## Cu₃GaNi₃Ta (space group Pmmm), uniaxially strained by -1.6% along [100]
DFT (PBE) results
DOS near EF (about ±0.2 eV): 1.051 states/eV per atom
strain-induced change in total energy: 0.699 meV atom⁻¹
uniaxial stress (+ tensile, − compressive): -0.762 GPa

## 3C-Ag, uniaxially strained by -2% along [001]
DFT (PBE) results
DOS near EF (about ±0.2 eV): 0.275 states/eV per atom
mean Fermi speed: 13.94 10⁵ m/s
strain-induced change in total energy: 0.663 meV atom⁻¹
uniaxial stress (+ tensile, − compressive): -0.810 GPa

## α-Ta
DFT (PBE) results
DOS near EF (about ±0.2 eV): 1.352 states/eV per atom
mean Fermi speed: 5.880 10⁵ m/s
shear modulus (VRH average): 65.26 GPa
modulus of elasticity (Hill average): 176.2 GPa
C11: 263.9 GPa
C12: 160.7 GPa
lab value: shear modulus 70.7 GPa, Young's modulus 185 GPa (bcc, 293 K), C11 260.23 GPa (cubic, single crystal, 298 K), C12 161 GPa (single crystal, 300 K)

## MoRuN2 (space group P3m1), at 5 GPa
DFT (PBE) results
DOS near EF (about ±0.2 eV): 0.622 states/eV per atom

## CW (space group P6₃mc), with the lattice vectors of WN
r2SCAN meta-GGA results
remark: doubtful
DOS near EF (about ±0.2 eV): 0.206 states/eV per atom
mean Fermi speed: 3.969 10⁵ m/s

## CuZnSn2O6 (space group R3)
DFT (PBE) results
DOS near EF (about ±0.2 eV): 0.446 states/eV per atom
spin polarisation of the electronic states near the Fermi level: -99.60 %
largest local spin magnetic moment μ_spin: 0.610 Bohr magnetons

## FeNi₂Rh (space group R3̄m)
DFT (PBEsol) results
remark: doubtful: the average over energy may be far from the value at the Fermi level itself, and can even change the other way
DOS near EF (about ±0.2 eV): 1.290 states/eV per atom
mean Fermi speed: 2.667 10⁵ m/s
spin polarisation of the electronic states near the Fermi level: -39.20 %

## CoGe₂ (space group I4/mmm)
RPBE results
DOS near EF (about ±0.2 eV): 0.641 states/eV per atom
mean Fermi speed: 4.606 10⁵ m/s
energy per atom referenced to the Cmce structure: 316.4 meV atom⁻¹